Simulation summary

1. Ca2Fe2P2N [C2/m]: r²SCAN C44 47.0 GPa, C55 51.8 GPa, C66 46.1 GPa, C15 -7.0 GPa, C25 15.5 GPa, C35 -12.5 GPa
2. B4CaF2O6 [P-1]: r²SCAN C11 145 GPa, C12 22.1 GPa, C13 30.6 GPa, C22 203 GPa, C23 11.0 GPa, C33 63.0 GPa
3. KSb2Se4 [P-1]: r²SCAN+rVV10 C45 -3.1 GPa, C46 5.1 GPa, C56 -1.8 GPa
4. Ti4AgZn [P4/mmm]: r²SCAN C11 204 GPa, C12 52.4 GPa, C13 111 GPa, C33 145 GPa, C44 101 GPa, C66 59.3 GPa
5. Al3Cu2Hf2NiSc [Amm2]: r²SCAN C44 68.7 GPa, C55 108 GPa, C66 104 GPa
6. AsNi3Se [Pmc21]: r²SCAN (remark: elastically unstable) C11 175 GPa, C12 113 GPa, C13 81.2 GPa, C22 196 GPa, C23 88.9 GPa, C33 153 GPa
7. Sc6Se2S [P21/c]: r²SCAN C11 120 GPa, C12 51.3 GPa, C13 39.0 GPa, C22 150 GPa, C23 55.1 GPa, C33 138 GPa
8. intermetallic Zr2Ta3Ir [P63/mmc]: r²SCAN C11 281 GPa, C12 113 GPa, C13 150 GPa, C33 301 GPa, C44 87.2 GPa